When the neutral v_{Pt} defect in PtCu6Zn [P4/mmm] (simulation box of 32 atoms) is calculated with vdW-DF-C09, the density of states within about 0.4 eV of the Fermi level is 0.316 states/eV per atom.
When Ag7AuCuSn2 [Cm] is calculated with r2SCAN+SOC, the density of states within about 0.4 eV of the Fermi level is 0.278 states/eV per atom.
We ran DFT (PBEsol) on MoRu3Ni4 [Cm] and found that its density of states within about 0.4 eV of the Fermi level is 1.268 states/eV per atom.
When the neutral v_{B} defect in Hf2BTe [R-3m] (simulation box of 28 atoms) is calculated with r2SCAN+SOC, the density of states within about 0.4 eV of the Fermi level is 0.384 states/eV per atom.
We ran r2SCAN meta-GGA on Mn6Co5Ge [Cmmm] and found that its density of states within about 0.4 eV of the Fermi level is 0.609 states/eV per atom, its spin polarisation near the Fermi level is 43.24 % and its largest spin moment on one atom is 3.150 μB.
We ran DFT (PBEsol) on Pb substituting for Mg in MgPtPdAu [Pmmm] (1 in 8) and found that its density of states within about 0.4 eV of the Fermi level is 0.525 states/eV per atom.
We ran DFT (PBEsol) on the neutral Ga_{Sb} defect in RhGaSb [F-43m] (simulation box of 24 atoms) and found that its density of states within about 0.4 eV of the Fermi level is 0.449 states/eV per atom.
We ran HSE06 hybrid DFT on Sc6Sn2N [Fm-3m] and found that its density of states within about 0.4 eV of the Fermi level is 0.808 states/eV per atom.
We ran HSE06 hybrid DFT on the Ta_{Nb} defect in Ba3Nb2S7 [I4/mmm] (1 of 4 replaced) and found that its density of states within about 0.4 eV of the Fermi level is 0.215 states/eV per atom.
We ran DFT (PBEsol) on the neutral v_{Ge} defect in La2RhAl4Ge2 [C2/m] (simulation box of 36 atoms) and found that its density of states within about 0.4 eV of the Fermi level is 0.473 states/eV per atom.
When a neutral Ge vacancy in Ge3Si [R-3] (64-atom cell) is calculated with HSE06 hybrid DFT, the density of states within about 0.4 eV of the Fermi level is 0.120 states/eV per atom.
When rock-salt InP [Fm-3m] is calculated with DFT (PBEsol), the density of states within about 0.4 eV of the Fermi level is 0.511 states/eV per atom.
We ran r2SCAN meta-GGA on the neutral v_{Bi} defect (site 1 of 3) in RhAu2Bi4 [C2/m] (simulation box of 28 atoms) and found that its density of states within about 0.4 eV of the Fermi level is 0.503 states/eV per atom.
We ran HSE06 hybrid DFT on the neutral v_{Ta} defect (next to 3 C and 3 N) in Ta2CN [P-3m1] (simulation box of 32 atoms) and found that its density of states within about 0.4 eV of the Fermi level is 0.303 states/eV per atom.
When TaCo3 [I4/mmm] is calculated with DFT (PBEsol), the density of states within about 0.4 eV of the Fermi level is 1.263 states/eV per atom.
When HfMn4As2 [P42/mnm] is calculated with r2SCAN meta-GGA, the density of states within about 0.4 eV of the Fermi level is 0.706 states/eV per atom, the spin polarisation near the Fermi level is -5.78 % and the largest spin moment on one atom is 1.674 μB.
When the neutral Cl_{N} defect in Sr2N2Cl [C2/c] (simulation box of 30 atoms) is calculated with HSE06 hybrid DFT, the density of states within about 0.4 eV of the Fermi level is 0.118 states/eV per atom.
When the Mg_{Zn} defect in CaZn2GaAl [I-4m2] (1 of 10 replaced) is calculated with r2SCAN meta-GGA, the density of states within about 0.4 eV of the Fermi level is 0.330 states/eV per atom.
When the Pt_{Cu} defect in L12 AuCu3 (1 of 24 replaced) is calculated with r2SCAN+SOC, the density of states within about 0.4 eV of the Fermi level is 0.286 states/eV per atom.
We ran HISS on Mg2MnAu9 [P4/mmm] (remark: doubtful) and found that its density of states within about 0.4 eV of the Fermi level is 0.218 states/eV per atom.
We ran SCAN on Ba3Sc2HfO9 [P-3m1] and found that its density of states within about 0.4 eV of the Fermi level is 0.810 states/eV per atom.
When Hf substituting for Ta in TaPd2 [Immm] (1 in 9) is calculated with HISS, the density of states within about 0.4 eV of the Fermi level is 0.440 states/eV per atom.
When the Si_{As} defect in CaCu2As2 [P-3m1] (1 of 18 replaced) is calculated with r2SCAN meta-GGA, the density of states within about 0.4 eV of the Fermi level is 0.610 states/eV per atom.
When Nb3Mo9S6As2Se16 [P31m] (small pair separation) is calculated with HISS, the density of states within about 0.4 eV of the Fermi level is 0.295 states/eV per atom.